[DFT-PBEsol] FeCoPtNi in Pmm2, (110) surface, 4.2 Å film: average distance from each atom to its closest neighbor = 2.424 angstrom, slab thickness between the outermost nuclei = 2.182 angstrom, minimum distance between any two atoms = 2.397 angstrom
[DFT-PBEsol] monoclinic SrZn2N2 (strontium zinc nitride) in P2/m, (110)-oriented surface, 7.6 Å film: average distance from each atom to its closest neighbor = 2.041 angstrom, slab thickness between the outermost nuclei = 5.197 angstrom, minimum distance between any two atoms = 1.880 angstrom
[DFT-PBEsol] MnP-type nickel monosilicide in Pnma, (001)-oriented surface, 5.5 Å film: average distance from each atom to its closest neighbor = 2.227 angstrom, slab thickness between the outermost nuclei = 3.910 angstrom, minimum distance between any two atoms = 2.203 angstrom
[DFT-r2SCAN] rhombohedral MgPbSeTe in R3m, (11-20)-oriented surface, 8.5 Å film: average distance from each atom to its closest neighbor = 2.692 angstrom, slab thickness between the outermost nuclei = 7.393 angstrom, minimum distance between any two atoms = 2.542 angstrom
[DFT-PBEsol] zirconium dioxide (ZrO2), thin (100)-oriented layer, about 7 Å thick, with Se for the outermost O: average distance from each atom to its closest neighbor = 2.184 angstrom, thickness between the outermost atoms = 7.835 angstrom, distance from a substituent to the closest unsubstituted atom of the slab = 2.671 angstrom
[DFT-PBEsol] orthorhombic PtNiGe2 (platinum nickel germanide) in Pmn2_1, (100)-oriented surface, 5.4 Å film: average distance from each atom to its closest neighbor = 2.375 angstrom, slab thickness between the outermost nuclei = 3.632 angstrom, minimum distance between any two atoms = 2.299 angstrom
[DFT-PBEsol] Ru in Fm-3m, (111) surface, 10.9 Å film: average distance from each atom to its closest neighbor = 2.600 angstrom, slab thickness between the outermost nuclei = 8.546 angstrom, minimum distance between any two atoms = 2.584 angstrom
[DFT-PBEsol] hexagonal Mg3ZnS4 (magnesium zinc sulfide) in P-6m2, (11-20)-oriented surface, 4.2 Å film: average distance from each atom to its closest neighbor = 2.369 angstrom, slab thickness between the outermost nuclei = 2.484 angstrom, minimum distance between any two atoms = 2.261 angstrom
[DFT-PBE] Nb2WCN2 in Amm2, (010) surface, 13.3 Å film: average distance from each atom to its closest neighbor = 2.178 angstrom, slab thickness between the outermost nuclei = 11.65 angstrom, minimum distance between any two atoms = 2.099 angstrom
[DFT-PBEsol] NbWO4 in Cmmm, (010) surface, 3.5 Å film: average distance from each atom to its closest neighbor = 1.960 angstrom, slab thickness between the outermost nuclei = 2.652 angstrom, minimum distance between any two atoms = 1.915 angstrom
[DFT-PBE] Hf-Al compound HfAl, thin (11-20)-oriented layer, about 8 Å thick, with Mn for the outermost Al: average distance from each atom to its closest neighbor = 2.709 angstrom, thickness between the outermost atoms = 5.955 angstrom, distance from a substituent to the closest unsubstituted atom of the slab = 2.496 angstrom
[DFT-PBE] orthorhombic Co-Pd compound Co4Pd in Immm, (010)-oriented surface, 5.3 Å film: average distance from each atom to its closest neighbor = 2.433 angstrom, slab thickness between the outermost nuclei = 3.593 angstrom, minimum distance between any two atoms = 2.372 angstrom
[PBE+D3(BJ)] alpha-titanium tribromide, isolated sheet, 2 layers: average distance from each atom to its closest neighbor = 2.573 angstrom, thickness between the outermost atoms = 9.251 angstrom, average spacing between adjacent layers = 6.223 angstrom
[DFT-PBEsol] Co3Pd2 in C2/m, (001) surface, 12.3 Å film: average distance from each atom to its closest neighbor = 2.459 angstrom, slab thickness between the outermost nuclei = 11.37 angstrom, minimum distance between any two atoms = 2.396 angstrom
[DFT-r2SCAN] orthorhombic CdHg4S5 (cadmium mercury sulfide) in Imm2, (100)-oriented surface, 6.2 Å film: average distance from each atom to its closest neighbor = 2.502 angstrom, slab thickness between the outermost nuclei = 4.516 angstrom, minimum distance between any two atoms = 2.468 angstrom
[DFT-PBEsol] rhombohedral Hf2CN in R-3m, (11-20)-oriented surface, 9.7 Å film: average distance from each atom to its closest neighbor = 2.192 angstrom, slab thickness between the outermost nuclei = 8.043 angstrom, minimum distance between any two atoms = 2.145 angstrom
[DFT-PBE] Ga2PSb in R-3m, (11-20) surface, 7.4 Å film: average distance from each atom to its closest neighbor = 2.569 angstrom, slab thickness between the outermost nuclei = 5.838 angstrom, minimum distance between any two atoms = 2.380 angstrom
[DFT-PBEsol] tetragonal YAgTe2 (yttrium silver telluride) in P-42_1m, (100)-oriented surface, 13.8 Å film: average distance from each atom to its closest neighbor = 2.821 angstrom, slab thickness between the outermost nuclei = 13.91 angstrom, minimum distance between any two atoms = 2.688 angstrom
[DFT-PBEsol] tetragonal TiTa2N3 (titanium tantalum nitride) in I4/mmm, (001)-oriented surface, 13.0 Å film: average distance from each atom to its closest neighbor = 2.120 angstrom, slab thickness between the outermost nuclei = 11.13 angstrom, minimum distance between any two atoms = 2.038 angstrom
[PBE+D3(BJ)] monoclinic Zr3TaSe8 (zirconium tantalum selenide) in P2/m, isolated sheet, 2 layers: average distance from each atom to its closest neighbor = 2.642 angstrom, thickness between the outermost atoms = 9.368 angstrom, average spacing between adjacent layers = 6.069 angstrom
[DFT-PBEsol] orthorhombic Co2NiSi6 (cobalt nickel silicide) in Immm, (100)-oriented surface, 3.8 Å film: average distance from each atom to its closest neighbor = 2.279 angstrom, slab thickness between the outermost nuclei = 2.100 angstrom, minimum distance between any two atoms = 2.268 angstrom
[DFT-PBE] hexagonal NaNbO2 (sodium niobium oxide) in P6_3/mmc, (11-20)-oriented surface, 7.4 Å film: average distance from each atom to its closest neighbor = 2.103 angstrom, slab thickness between the outermost nuclei = 6.730 angstrom, minimum distance between any two atoms = 1.915 angstrom
[DFT-PBE] tetragonal Fe-Pt-Ni compound FePt2Ni in P4/mmm, (110)-oriented surface, 3.8 Å film: average distance from each atom to its closest neighbor = 2.552 angstrom, slab thickness between the outermost nuclei = 1.917 angstrom, minimum distance between any two atoms = 2.466 angstrom
[DFT-PBE] monoclinic Ni2GeSi in P2_1/m, (001)-oriented surface, 17.3 Å film: average distance from each atom to its closest neighbor = 2.313 angstrom, slab thickness between the outermost nuclei = 16.21 angstrom, minimum distance between any two atoms = 2.269 angstrom
[DFT-PBEsol] CsCl-type PdIn, (110)-oriented surface, 13.8 Å film: average distance from each atom to its closest neighbor = 2.766 angstrom, slab thickness between the outermost nuclei = 11.74 angstrom, minimum distance between any two atoms = 2.703 angstrom
[DFT-PBEsol] Co-Cu-Al compound Co2CuAl, thin (001)-oriented layer, about 8 Å thick (on the ordered crystal's own axes), with In for the outermost Al: average distance from each atom to its closest neighbor = 2.430 angstrom, thickness between the outermost atoms = 7.737 angstrom, distance from a substituent to the closest unsubstituted atom of the slab = 2.592 angstrom
[DFT-PBE] orthorhombic PtPdSi2 (platinum palladium silicide) in Pmn2_1, (100)-oriented surface, 7.1 Å film: average distance from each atom to its closest neighbor = 2.394 angstrom, slab thickness between the outermost nuclei = 5.230 angstrom, minimum distance between any two atoms = 2.360 angstrom
[DFT-PBEsol] lithium magnesium nitride (LiMgN), thin (101)-oriented layer, about 12 Å thick, with K for the outermost Li: average distance from each atom to its closest neighbor = 2.140 angstrom, thickness between the outermost atoms = 12.04 angstrom, distance from a substituent to the closest unsubstituted atom of the slab = 2.694 angstrom
[DFT-PBE] tetragonal Zr-Zn compound Zr2Zn in I4/mmm, (100)-oriented surface, 8.2 Å film: average distance from each atom to its closest neighbor = 2.922 angstrom, slab thickness between the outermost nuclei = 6.917 angstrom, minimum distance between any two atoms = 2.911 angstrom
[DFT-PBEsol] TaNb2CN2 in Immm, (001) surface, 14.0 Å film: average distance from each atom to its closest neighbor = 2.144 angstrom, slab thickness between the outermost nuclei = 12.38 angstrom, minimum distance between any two atoms = 2.070 angstrom
[DFT-PBE] hexagonal Na-Li-Bi compound Na3Li3Bi2 in P-6m2, (11-20)-oriented surface, 5.2 Å film: average distance from each atom to its closest neighbor = 2.925 angstrom, slab thickness between the outermost nuclei = 3.341 angstrom, minimum distance between any two atoms = 2.719 angstrom
[DFT-PBEsol] Hf2Zr2S4Te3Se, isolated sheet: average distance from each atom to its closest neighbor = 2.628 angstrom, thickness between the outermost atoms = 3.853 angstrom, unit-cell edge length a = 7.303 angstrom, b lattice parameter = 12.93 angstrom, avg. distance from Se to its 3 NNs = 2.652 angstrom, avg. distance from Te to its 3 NNs = 2.882 angstrom